Formula & Symmetry & Case & Method & Remark & Result \\
\hline
cesium rubidium sulfide (CsRbS2) & Imm2, #44 & sulfur-site selenium, Se doping level: 6.25% & HSE06 & - & a 5.139 Å; b-axis length 7.217 Å; lattice parameter c 8.893 Å; ⟨d_NN⟩ at the dopant site 2.251 Å; volume change per atom 0.876 % \\
Hf-Ru-Fe-Ga compound HfRuFeGa & F-43m, #216 & neutral antisite iron on the ruthenium sublattice, 32-atom supercell & r²SCAN & doubtful & mean outward relaxation of the nearest neighbours around the defect -0.009 Å; largest displacement of a host atom 0.024 Å \\
Ba2Ca2MnCoN4 & Cm, #8 & - & WC & - & total magnetic moment per atom 0.3 Bohr magnetons per atom \\
V10Mo & C2/m & (001) surface, 5.6 Å film & PBEsol & - & mean density of states in a window of roughly ±0.2 eV centred on E_F 1.408 states/eV per atom \\
SrNi2Ga2 & Fddd & (010) surface, 7.8 Å film & PBEsol & - & surface formation energy 1.2 J/m2 \\
manganese iron germanide (MnFeGe) & Pmmn, #59 & iron-site osmium, 1 out of 8 & PBEsol & - & substitution energy 1.1 eV \\
Hf3W3C4Si2 & P3m1 & - & AM05 & - & mean density of states in a window of roughly ±0.4 eV centred on E_F 0.423 states/eV per atom \\
Sc-Ni-In compound Sc4NiIn3 & P4/mmm, #123 & indium-site tin (site 1 of 2), 1 out of 12 & r²SCAN & - & mean density of states in a window of roughly ±0.4 eV centred on E_F 0.519 states/eV per atom; spin polarisation of the electronic states near the Fermi level 20.26 %; maximum atom-resolved spin moment 0.496 Bohr magnetons \\
Ca2VO4 & - & (010) film, about 14 Å thick (on the ordered crystal's own axes) & LDA & - & total magnetic moment per atom 0.1 Bohr magnetons per atom \\
MnS5F & P1, #1 & atomically thin sheet, 1 monolayer & r²SCAN+rVV10 & doubtful & vacuum work function 5.6 eV \\
Ge5Si3C2 & Imm2, #44 & - & LDA & - & calculated band-gap energy 0.0 eV \\
palladium silver antimonide (Pd6AgSb) & P4/mmm, #123 & neutral vacancy on the silver sublattice, 32-atom simulation cell, with respect to the elemental phases & HSE06 & doubtful: it includes the strain energy of another functional's geometry & E_f 1.6 eV \\
bismuth sulfide (Bi3S4) & R-3m, #166 & sulfur-site selenium (3-fold site), 1 out of 16 & r²SCAN+D3(BJ) & - & a 4.194 Å; lattice parameter c 36.31 Å; doped-site bond distance d_avg, averaged over the 3 nearest neighbours 2.836 Å; volume change per atom 0.685 % \\
Ba2Pt2Al & R-3m & (10-10) surface, 3.8 Å film & PBEsol & doubtful: the cells may differ in a second way, such as a distortion that only some of them made, so their differences needn't come from the stated change & film thickness t from the outermost nuclear positions 5.057 Å \\
Fe-Pt-Pd compound Fe3Pt2Pd & P2/m, #10 & (001) surface, 6.5 Å thick & PBEsol+SOC & - & vacuum work function 5.1 eV \\
magnesium lead tin sulfide (MgPbSnS3) & P3m1, #156 & tin-site aluminum (site 1 of 2), 1 out of 8 & PBEsol & - & substitution energy -0.4 eV \\